## Rb3Sn4Br12 in Im-3
r2SCAN+rVV10 results
avg. Im ε_inter for λ from 800 to 2500 nm: 0.10